DFT results

At the PET-MAD-S 1.6 (machine-learned potential) level, RbBiO2 (C2/c) shows a volume of 21.3 Å³ per atom.